Calculated properties

[TASK] tungsten substituting for zinc together with added hydrogen near the amorphous HfO₂/amorphous InGaZn₄O₇ interface, z = 0.3 Å into amorphous HfO₂, with z = 0 at interface 1 (remark: one site in one model; one charge is only metastable; the glass itself may hold the carrier; includes a wider rearrangement of the stack; its depth differs with its charge; the same calculation in HSE06 missed its lab check): Et − Ev (+2/+1), a-InGaZn₄O₇ = 2.49 eV
[DFT-r2SCAN] C on O's site with added H near the interface of amorphous Al2O3 on amorphous InGaZn4O7, 1.9 Å into the amorphous InGaZn4O7 from interface 1 (remark: one site in one model; one charge is only metastable; the glass itself may hold the carrier; the passivant doesn't stay bonded at the defect; includes a wider rearrangement of the stack; the same calculation in HSE06 missed its lab check): Et − Ev (0/-1), a-InGaZn₄O₇ = 1.61 eV